| Compound | Symmetry | Functional | Remark | Result |
|---|---|---|---|---|
| tetragonal NiAu₃(102) | P4/mmm, tetragonal | r²SCAN+rVV10 | - | work function 5.12 eV |
| orthorhombic perovskite neodymium scandate | - | Meep, on r²SCAN with the gap of HSE06 | - | wire-grid extinction ratio at 193 nm 4.2 dB; wire-grid transmittance at 193 nm 60 % |
| L12 Zr₃In(211) | - | r²SCAN+rVV10 | - | surface energy 2.05 J/m2 |
| tetragonal Ga₂SnBi₂(112) | I4/mmm, tetragonal | r²SCAN+rVV10 | perhaps lowered by a distortion | surface energy 0.41 J/m2 |